{"compound": "gaseous Ga(NMe2)3", "system": "name: tris(dimethylamido)gallium", "method": "binary-encounter-Bethe (BEB) theory on G0W0 levels//ωB97X-D3(BJ)", "remark": "not checked against measurements", "total electron-impact ionization cross section at 8 eV [Å²]": 0.0196, "total electron-impact ionization cross section at 10 eV [Å²]": 0.936, "total electron-impact ionization cross section at 12 eV [Å²]": 2.06, "total electron-impact ionization cross section at 15 eV [Å²]": 4.65, "total electron-impact ionization cross section at 20 eV [Å²]": 11.0, "total electron-impact ionization cross section at 30 eV [Å²]": 20.1}
{"compound": "gaseous ScH(tBu)2", "system": "name: bis(tert-butyl)hydridoscandium", "method": "binary-encounter-Bethe (BEB) theory on Hartree-Fock orbitals with an ωB97M-V threshold", "remark": "not checked against measurements", "total electron-impact ionization cross section at 8 eV [Å²]": 0.131, "total electron-impact ionization cross section at 10 eV [Å²]": 0.899, "total electron-impact ionization cross section at 12 eV [Å²]": 2.06, "total electron-impact ionization cross section at 15 eV [Å²]": 4.34, "total electron-impact ionization cross section at 20 eV [Å²]": 9.95, "total electron-impact ionization cross section at 30 eV [Å²]": 18.1}